| crystal | symmetry | theory | E_form [eV/atom] | measured |
|---|---|---|---|---|
| chalcopyrite copper gallium diselenide | I-42d | r2SCAN | -0.57 | formation enthalpy = -316.6 kJ/mol |
| Cu1 Ga2 I1 Te3 | Cm | r²SCAN+rVV10 | -0.37 | - |